formula, space group, case, theory, remark, Li 1s core-level binding energy shift relative to substitutional Li on the Ga site in charge state -2 [eV], "initial-state component of the Li 1s XPS chemical shift, referenced to lithium substituting for gallium in the -2 charge state [eV]", final-state relaxation contribution to the Li 1s BE shift (reference: Li on the Ga sublattice at charge -2) [eV]
beta-Ga2O3, C2/m, "Li on Ga's site next to a vacancy of O, charge 0, on the O site with 3 Ga at 1.84 to 1.94 Å and the Ga site with 4 O at 1.84 to 1.87 Å, atom: Li with 3 O at 1.79 to 1.82 Å, part of the defect", r²SCAN ΔSCF, "such values missed their lab check, which had only other elements", 0.37, 0.48, -0.11